{"formula": "aqueous [Ru(C10H8N2)(H2O)4]³⁺", "case": "octahedral, doublet, ligand bound by 2 ring N; ligand, in any protonation state: 2,2′-bipyridine", "xc": "ωB97M-V/SMD//B3LYP-D4 with no outer waters", "lowest Wiberg bond order from Ru to the ligand's ring N": 0.51, "highest Wiberg bond order from Ru to the ligand's ring N": 0.53, "lowest Wiberg index between ruthenium and an aqua ligand": 0.27, "highest WBI among the Ru–H2O bonds": 0.41}